Calculated properties

r2SCAN meta-GGA run on tetragonal VPt8 [I4/mmm] finished: unit-cell parameter a = 8.341 angstrom, cell length c = 3.882 angstrom, mass density = 19.82 g/cm3, mean nearest-neighbour (NN) spacing = 2.707 angstrom
r2SCAN meta-GGA run on tetragonal Pt5NiPdSi2 [I-4m2], -0.5% biaxial strain parallel to (001) finished: density of states within about 0.2 eV of the Fermi energy = 0.620 states/eV per atom, strain energy per atom = 0.516 meV atom⁻¹, average of the two in-plane principal stresses (tension taken as positive) = -1.183 GPa
r2SCAN meta-GGA run on trigonal Ac2NOCl [P3m1] finished: elastic Debye temperature θ_D = 230.2 K
HSE06+D3(BJ) run on C8H8BrNS2 [P21] (remark: doubtful) finished: hole effective mass (harmonic mean over directions) = 6.581 m_e
PBEsol+SOC run on VAu [P4/mmm], +3% uniaxial strain along [001], other dimensions held finished: density of states within about 0.2 eV of the Fermi energy = 1.266 states/eV per atom, Fermi velocity averaged over the Fermi surface = 3.293 10⁵ m/s
mTASK run on SiBi4Se7 [P-3m1], -4.5% biaxial strain in the (0001) plane, other dimensions held finished: theoretical minimum vertical band gap = 0.864 eV
rVV10 run on orthorhombic CTe2 [Pbcn], under an applied pressure of 0.5 GPa finished: hole effective mass (harmonic mean over directions) = 0.253 m_e
r2SCAN+SOC run on CsCuF6 [R-3], +1% biaxial strain in the (10-10) plane finished: effective mass of electrons = 3.84 m_e